[PBEsol ΔSCF on r2SCAN geometries] β-Ga₂O₃ (space group C2/m, monoclinic), Ga-site Pt (Pt_Ga), charge -1, on the Ga site with 6 O at 1.94 to 2.07 Å, atom: Pt with 5 O at 2.02 to 2.61 Å, part of the defect (remark: such values missed their lab check, which had only other elements): Pt 4f binding energy minus that of platinum substituting for gallium in charge state +1 = -3.87 eV